PdB3 in P-3m1 was studied in DFT-r2SCAN, where its calculated VBM–CBM gap equals 0.00 eV.
Within DFT-r2SCAN, tetragonal LiNbFeCoP2 in #115 is found to have a cell volume per atom of 12.9 Å3/atom.
Within r2SCAN+rVV10, monoclinic Mg2Ti2Se5 in #11 is found to have a formation energy from the elements of -1.35 eV atom⁻¹.
tetragonal Hf3N2 in #139 was studied in DFT-r2SCAN, where its D_calc equals 13.52 g/cm^3, its E_coh per atom equals 7.28 eV atom⁻¹ and its DOS at the Fermi level equals 0.299 per eV per atom.
MgCo2Ga in Fm-3m was studied in DFT-r2SCAN, where its magnetic moment equals 0.00 μB per atom.
CuGe2O5 in P2/m was studied in DFT-r2SCAN, where its D_calc equals 6.21 g/cm^3 and its E_coh per atom equals 4.77 eV atom⁻¹.
Within DFT-r2SCAN, Ba8Mn8O21 in C2 is found to have a maximal altermagnetic spin-splitting energy of 0.33 eV, a mean altermagnetic band splitting of 0.035 eV and a stabilization energy of the best altermagnetic state over the best non-altermagnetic state of 4.0 meV per magnetic atom.
Within DFT-r2SCAN, tetragonal Co2Pd3Zn4 in #139 (remark: the magnetic order is undecided) is found to have a magnetic moment of 0.40 μB per atom.